Computed values

[r2SCAN] orthorhombic SrMgCu2Zn [Imm2]: Fermi-level DOS projected onto Sr 4d orbitals (per eV per Sr atom) = 0.79, Fermi-level DOS projected onto Cu 3d orbitals (per eV per Cu atom) = 0.070, Fermi-level DOS projected onto Zn 3d orbitals (per eV per Zn atom) = 0.006
[r2SCAN] rhombohedral CaRhIr2Al4 [R-3m]: Fermi-level DOS projected onto Ca 3d orbitals (per eV per Ca atom) = 0.090, Fermi-level DOS projected onto Rh 4d orbitals (per eV per Rh atom) = 0.12, Fermi-level DOS projected onto Ir 5d orbitals (per eV per Ir atom) = 0.11, Fermi-level DOS projected onto Al 3p orbitals (per eV per Al atom) = 0.10
[r2SCAN] orthorhombic TaAl2 [Cmcm]: Fermi-level DOS projected onto Ta 5d orbitals (per eV per Ta atom) = 0.55, Fermi-level DOS projected onto Al 3p orbitals (per eV per Al atom) = 0.10
[r2SCAN] orthorhombic Ba2Pd5Au5 [Pmmm]: Fermi-level DOS projected onto Ba 5d orbitals (per eV per Ba atom) = 0.10, Fermi-level DOS projected onto Pd 4d orbitals (per eV per Pd atom) = 0.25, Fermi-level DOS projected onto Au 5d orbitals (per eV per Au atom) = 0.055
[r2SCAN] cubic La3Co4Sn4 [I-43m]: Fermi-level DOS projected onto La 5d orbitals (per eV per La atom) = 0.45, Fermi-level DOS projected onto La 4f orbitals (per eV per La atom) = 0.069, Fermi-level DOS projected onto Co 3d orbitals (per eV per Co atom) = 0.52, Fermi-level DOS projected onto Sn 5s orbitals (per eV per Sn atom) = 0.014, Fermi-level DOS projected onto Sn 5p orbitals (per eV per Sn atom) = 0.20
[r2SCAN] tetragonal Sr2Pt4GaAl3 [P-4m2]: Fermi-level DOS projected onto Sr 4d orbitals (per eV per Sr atom) = 0.40, Fermi-level DOS projected onto Pt 5d orbitals (per eV per Pt atom) = 0.28, Fermi-level DOS projected onto Ga 4s orbitals (per eV per Ga atom) = 0.053, Fermi-level DOS projected onto Ga 4p orbitals (per eV per Ga atom) = 0.59, Fermi-level DOS projected onto Al 3p orbitals (per eV per Al atom) = 0.42
[r2SCAN] IrPtZnAl [P4mm]: Fermi-level DOS projected onto Ir 5d orbitals (per eV per Ir atom) = 0.15, Fermi-level DOS projected onto Pt 5d orbitals (per eV per Pt atom) = 0.21, Fermi-level DOS projected onto Zn 3d orbitals (per eV per Zn atom) = 0.008, Fermi-level DOS projected onto Al 3p orbitals (per eV per Al atom) = 0.13
[r2SCAN] orthorhombic Y2MgNi2 [Cmmm]: Fermi-level DOS projected onto Y 4d orbitals (per eV per Y atom) = 0.89, Fermi-level DOS projected onto Ni 3d orbitals (per eV per Ni atom) = 0.39